Calculated properties

* Ag2CdSiSeTe3 in Aem2, Cm atomic arrangement with 42% mixed pairs: HSE06 hybrid DFT V/N 30 Å3/atom
* V5Co7 in C2/m: PET-OMat-S (machine-learned potential) V/N 11 Å3/atom